Calculated properties

reaction Ru(CO)5(g) + 5/2 O2(g) → Ru(s) + 5 CO2(g) by ωB97M-V with measured sublimation enthalpies (remark: this method missed its lab check) => ΔHr at 298 K -13.02 eV
reaction of MoCl₅(g) with 5/2 Al(CH₃)₃(g) to give Mo(s), 5/2 Al(CH₃)₂Cl(g) and 5/2 CH₃Cl(g) by ωB97M-V with measured sublimation enthalpies (remark: this method missed its lab check) => ΔHr at 298 K -3.39 eV